orthorhombic Ba$_3$Pd$_2$P$_2$ (Immm, #71) by r2SCAN+rVV10 → color coordinate L* 70, a* -3, CIE b* 5, colour coordinate C* (CIELAB) 6
rhombohedral Ni$_3$Sn$_2$Se$_2$ (R$\bar{3}$m, #166) by DFT (r2SCAN) → color coordinate L* 75, a* 1, CIE b* 3, colour coordinate C* (CIELAB) 3
monoclinic CaZn$_{11}$Ge (C2/m, #12) by DFT (r2SCAN) → color coordinate L* 90, a* 0.00, CIE b* 1, colour coordinate C* (CIELAB) 1
tetragonal Fe$_2$MnGa (P4/mmm, #123) by DFT (r2SCAN) → color coordinate L* 81, a* 0.00, CIE b* 3, colour coordinate C* (CIELAB) 3
orthorhombic MgNi$_2$P (Pnma, #62) by DFT (r2SCAN) → color coordinate L* 75, a* 1, CIE b* 5, colour coordinate C* (CIELAB) 5
rhombohedral LaAu$_9$In$_2$ (R$\bar{3}$m, #166) by DFT (r2SCAN) → color coordinate L* 81, a* 2, CIE b* 0.00, colour coordinate C* (CIELAB) 2
monoclinic Mg$_2$Cu$_2$Ga$_3$ (C2/m, #12) by DFT (r2SCAN) → color coordinate L* 86, a* 1, CIE b* 1, colour coordinate C* (CIELAB) 2
SrPdIn2Si (I4mm) by DFT (r2SCAN) → color coordinate L* 81, a* -3, CIE b* 0.00, colour coordinate C* (CIELAB) 3
rhombohedral SrNiRh$_2$Ga$_4$ (R$\bar{3}$m, #166) by DFT (r2SCAN) → color coordinate L* 77, a* 6, CIE b* 8, colour coordinate C* (CIELAB) 10
tetragonal YZnGa$_5$ (P4/mmm, #123) by DFT (r2SCAN) → color coordinate L* 89, a* 1, CIE b* 3, colour coordinate C* (CIELAB) 3
orthorhombic Mg$_3$Ag$_2$Ga$_2$ (Immm, #71) by DFT (r2SCAN) → color coordinate L* 90, a* -1, CIE b* 0.00, colour coordinate C* (CIELAB) 1
trigonal BaMgAu$_2$Ga$_2$ (P$\bar{3}$m1, #164) by DFT (r2SCAN) → color coordinate L* 76, a* 6, CIE b* 4, colour coordinate C* (CIELAB) 7
orthorhombic LaAuIn$_2$ (Cmcm, #63) by DFT (r2SCAN) → color coordinate L* 82, a* -2, CIE b* 2, colour coordinate C* (CIELAB) 3
monoclinic Mg$_2$Pd$_8$Al (C2/m, #12) by DFT (r2SCAN) → color coordinate L* 81, a* 1, CIE b* 4, colour coordinate C* (CIELAB) 4
cubic YNiRhIn (F$\bar{4}$3m, #216) by DFT (r2SCAN) → color coordinate L* 75, a* 3, CIE b* -3, colour coordinate C* (CIELAB) 4
tetragonal Sr$_2$Cu$_4$AgAs$_3$ (P$\bar{4}$m2, #115) by DFT (r2SCAN) → color coordinate L* 71, a* 9, CIE b* 3, colour coordinate C* (CIELAB) 9
orthorhombic Ca$_3$Ga$_2$ (Immm, #71) by DFT (r2SCAN) → color coordinate L* 80, a* -4, CIE b* 4, colour coordinate C* (CIELAB) 6
monoclinic ordered Y$_3$SbTe$_{1.5}$S$_{0.5}$ (C2/m, #12) by r2SCAN+rVV10 → color coordinate L* 58, a* 1, CIE b* -6, colour coordinate C* (CIELAB) 6
LaGa2Al (Ama2) by DFT (r2SCAN) → color coordinate L* 83, a* 2, CIE b* 3, colour coordinate C* (CIELAB) 4
orthorhombic LiMg$_2$In$_3$ (Cmmm, #65) by DFT (r2SCAN) → color coordinate L* 87, a* -2, CIE b* -4, colour coordinate C* (CIELAB) 5
NiPdP (P4/nmm) by DFT (r2SCAN) → color coordinate L* 70, a* -1, CIE b* 1, colour coordinate C* (CIELAB) 2
SrCaZn4 (Imm2) by DFT (r2SCAN) → color coordinate L* 84, a* -1, CIE b* 2, colour coordinate C* (CIELAB) 2
rhombohedral Mg$_2$Rh$_3$As (R$\bar{3}$m, #166) by DFT (r2SCAN) → color coordinate L* 84, a* -3, CIE b* 5, colour coordinate C* (CIELAB) 5
orthorhombic PtCu$_4$Au (Pmmm, #47) by DFT (r2SCAN) → color coordinate L* 84, a* -1, CIE b* 6, colour coordinate C* (CIELAB) 6